* Ti_Ni at the NiGe(101)/Ge(111) interface, 0.9×10¹⁴ cm⁻²: DFT (r2SCAN) (remark: the Fermi level reaches a band edge; an idealized interface; this method failed its lab check) shift of the electron barrier (doped less clean) 0.04 eV
* interfacial selenium impurity on silicon lattice sites, WSi$_2$(110) on Si(001), 1.12×10¹⁴ cm⁻²: DFT (r2SCAN) (remark: an idealized interface; this method failed its lab check) shift of the electron barrier (doped less clean) -0.08 eV
* N in place of C at the interface of Ti(0001) on 4H-SiC(0001), 3.05×10¹⁴ per cm²: DFT (r2SCAN) (remark: carriers limit the shift; an idealized interface; this method failed its lab check on Si and Ge) shift of the electron barrier (doped less clean) -0.40 eV
* F in an interstitial site at the interface between NiSi(100) and the Si(111) substrate, 1.3×10¹⁴ cm⁻²: DFT (r2SCAN) (remark: another sort of site lies lower; an idealized interface; this method failed its lab check) shift of the electron barrier (doped less clean) 0.08 eV
* H as an interstitial at the interface of CoSi2(111) on Si(111), type B, 1.95×10¹⁴ per cm²: DFT (r2SCAN) (remark: a lone dopant may differ; an idealized interface; this method failed its lab check) shift of the electron barrier (doped less clean) 0.16 eV
* NiSi(001)/Si(001) interface with Sn substituted for Si, 1.12×10¹⁴ cm⁻²: hybrid DFT (HSE06) (remark: an idealized interface; the same calculation in r2SCAN failed its lab check) shift of the electron barrier (doped less clean) -0.03 eV
* interfacial gallium impurity on germanium lattice sites, TiGe$_2$(010) on Ge(001), 1.24×10¹⁴ cm⁻²: DFT (r2SCAN) (remark: the Fermi level reaches a band edge; an idealized interface; this method failed its lab check) shift of the electron barrier (doped less clean) 0.06 eV
* N in place of C at the interface of TiC(111) on 4H-SiC(0001), 3.05×10¹⁴ per cm²: hybrid DFT (HSE06) (remark: a lone dopant may differ; an idealized interface; the same calculation in r2SCAN failed its lab check on Si and Ge) shift of the electron barrier (doped less clean) 0.02 eV